| formula | theory | remark | activation energy including any defect formation (along [1-210]) [eV] | activation energy including any defect formation (along [10-1-1]) [eV] | activation energy in the easiest direction minus the bulk's [eV] | activation energy in the easiest direction minus the bulk's, plus the segregation energy [eV] |
|---|---|---|---|---|---|---|
| diffusion of Cl along the (101̄2)[12̄10] symmetric tilt GB in hcp Ru | RPBE | the same calculation in r2SCAN missed its lab check | 1.92 | 3.22 | -1.90 | -2.81 |